amorphous InGaZnO4 of low density (5.53 g/cm³), 24 In atoms, defect-free, quenched sample 5 by HSE06 on r2SCAN geometries (remark: such values missed their lab check, which had only other elements; a learned potential made the glass) -> all-site mean magnitude of C_Q (e²qQ/h) for ¹¹⁵In 213 MHz, mean absolute value of C_Q (e²qQ/h) for ¹¹⁵In in the 12 InO5 polyhedra 233 MHz, mean absolute value of C_Q (e²qQ/h) for ¹¹⁵In in the 11 InO6 polyhedra 184 MHz